Simulation summary

hafnium titanium niobium silicide (HfTiNbSi<sub>6</sub>) (Cm), neutral Si vacancy (next to 4 Hf, 1 Nb and 4 Si), 36-atom supercell by optB88-vdW -> density of states within about 0.4 eV of the Fermi level 0.661 states/eV per atom
FeAu<sub>4</sub> intermetallic (I4/mmm), (001) surface, thickness t = 9.9 Å by r2SCAN -> net magnetic moment 0.65 μB/atom
thallium tin sulfide (Tl<sub>2</sub>Sn<sub>2</sub>S<sub>3</sub>) (C2/c), Ge dopant on a Sn site, site fraction 1/8 by PBEsol -> substitution energy 0.43 eV
trigonal lithium niobate, Bi dopant on a Li site, site fraction 1/8 by r2SCAN -> lattice constant a 5.275 Å, lattice constant c 13.83 Å, mean distance from the doped site to its 6 nearest neighbours 2.359 Å, change in volume per atom 5.053 %
C14 Laves phase Na<sub>2</sub>Ba by r2SCAN+SOC -> density of states within about 0.4 eV of the Fermi level 0.798 states/eV per atom
ordered Cd<sub>0.5</sub>Zn<sub>0.5</sub>Te (R3m) by HSE06 -> calculated widest gap near the Fermi level 1.616 eV, calculated gap between filled and empty levels 1.616 eV
ZnAs<sub>2</sub> (zinc diarsenide) (P2<sub>1</sub>/c), Mn dopant on a Zn site (site 1 of 2), site fraction 1/8 by PBEsol (remark: doubtful: the moment doesn't fit the electron count, so bands are partly filled on this k-mesh) -> calculated gap between filled and empty levels 0.000 eV
WMo<sub>2</sub>S<sub>5</sub>Te (P3m1), Se dopant on a Te site, site fraction 1/7 by HSE06 (remark: doubtful: it includes the strain energy of another functional's geometry) -> substitution energy -1.12 eV